Computed values

1. (0 1 0) V₃C surface (Cmcm, No. 63), 12.6 Å film: r2SCAN meta-GGA mean NN distance 2.185 angstrom, slab thickness between the outermost nuclei 11.48 angstrom, smallest interatomic separation 2.132 angstrom